Simulation summary

crystal	space group	case	method	remark	result
reaction HF* → F* + H* on Si-terminated tetragonal MoSi2(112) precovered with 14.5 F per nm²	-	periodic surface cell of 1.24 square nanometres	harmonic transition-state theory on rev-vdW-DF2	this method missed its lab check on clean surfaces' barriers; the surface itself rearranges; an adsorbed state may be short-lived; the layer has a lower arrangement that the search missed; the layer rearranges into a higher form than its reference, and a lower one may exist; may include a further rebuilding of the surface	log10 k_f(200 °C) in s⁻¹ 3.3; log10 k_f(300 °C) in s⁻¹ 4.7; log10 k_f(400 °C) in s⁻¹ 5.8
Ba2Bi4Cd3	Cmce	structure optimized with r2SCAN, axes chosen so that b > c > a	PBEsol + Boltzmann transport with a constant mean free path	not checked against measurements; without dispersion, so weakly bound layers or chains may lie too far apart	orbital contribution to the transverse MR ratio (3-axis avg., B·λ = 100 T·nm) 4.1 %; orbital contribution to the transverse MR ratio (3-axis avg., B·λ = 1000 T·nm) 96 %; three-axis-averaged longitudinal orbital magnetoresistance at Bλ = 100 T·nm 2.4 %; three-axis-averaged longitudinal orbital magnetoresistance at Bλ = 1000 T·nm 37 %
IGZO	P2/m	P substitutional on O (P_{O}), cation-ordered structure, O site coordinated by 2 Ga + 2 Zn (mean distance 2.03 Å), total magnetic moment 1 μB for q = +2 and 0 μB for q = +1	HISS	one charge is never the lowest (negative U); such values missed their lab check	E_rel (q = +2, from the q = +1 geometry) 1.04 eV; S (q = +2, from the q = +1 geometry) 36; effective phonon energy at charge +2, +2/+1 configuration coordinate 24 meV; E_rel (q = +1, from the q = +2 geometry) 1.15 eV; S (q = +1, from the q = +2 geometry) 38; effective phonon energy at charge +1, +2/+1 configuration coordinate 26 meV
layer of adsorbed OH on Si-terminated ZrSi2(021) (lattice parameters c < a < b)	-	periodic surface cell of 0.92 square nanometres	RPBE//rev-vdW-DF2	not checked against measurements; the surface itself rearranges; at best metastable in rev-vdW-DF2; may be far too high, as forms that rebuild the surface were set aside	average formation energy per adsorbate at a coverage of 17.5 nm⁻², relative to gas-phase H2O and H2 -0.51 eV
vacancy-compensated layered hexagonal Al0.67Sc0.33N (buckling fixed at zero, 12.5 cation% Be, 4.17% of N sites vacant)	-	cell and ions relaxed to zero stress, single Al26Sc16Be6N46 SQS cell	r²SCAN+rVV10	-	average effective coordination number of Al 4.3; mean interatomic distance from Al to its bonded neighbors 1.951 angstrom; average effective coordination number of Sc 4.6; mean interatomic distance from Sc to its bonded neighbors 2.099 angstrom; average effective coordination number of Be 2.8; mean interatomic distance from Be to its bonded neighbors 1.778 angstrom
Si(001)-(2×1) slab with the remaining surface sites passivated by hydrogen	-	band of the symmetric C-H stretch of CH3 bonded to Si (one mode per cell) at the reacting site after the step SiH3CH3(g) → SiH2CH3* + H* (at the two atoms of one dimer (bare Ge and bare Ge)), slab model with a cell area of 2.4 nm²	rev-vdW-DF2	the product may have lower forms	average interatomic distance in the bonds that stretch 1.102 angstrom
gas-phase dissociative ionization e⁻ + GaMe2(OAc) → GaMe(OAc)⁺ + CH3 + 2 e⁻	-	-	r²SCAN-D4//ωB97X-D3(BJ)	not checked against measurements	0 K thermochemical limit for the reaction 9.51 eV
wurtzite Al0.67Sc0.33N alloyed with La at 16.7% of the cation sites	-	ε = -2% (biaxial), (0001) film, Al24Sc16La8N48 SQS supercell, collective wurtzite-to-wurtzite inversion via the layered-hexagonal geometry	DFT-PBEsol	the same calculation in r2SCAN+rVV10 missed its lab check; real films switch at far lower fields	intrinsic coercive field from the maximum slope of the switching path, forward 30.2 MV/cm; E_c,int from the path's maximum slope, backward direction 31.8 MV/cm